## monoclinic HfZrO4 [Pc], Si dopant on a Hf site (SiHf), polar orthorhombic phase, Hf and Zr in alternate (001) planes, charge +1, spin 1/2, about C1 symmetry, nucleus: Zr with 7 O at 2.10 to 2.22 Å, 2.14 Å from the atom with the most spin
HSE06 results
e²qQ/h (⁹¹Zr): 18.2 MHz
EFG asymmetry (Vxx − Vyy)/Vzz: 0.81
spin density integrated over the atom's Voronoi cell: -0.008 electrons
PAW-sphere s spin population of the atom: -0.002 electrons
Nd↑ − Nd↓ in the atom's PAW sphere: -0.007 electrons

## monoclinic ZrO2 [P21/c], interstitial F next to interstitial H, charge +1, spin 1/2, about C1 symmetry, nucleus: Zr with 7 O at 2.06 to 2.27 Å, 3.06 Å from the atom with the most spin
DD-PBE0 on HSE06 geometries results
e²qQ/h (⁹¹Zr): -23.4 MHz
spin density integrated over the atom's Voronoi cell: -0.006 electrons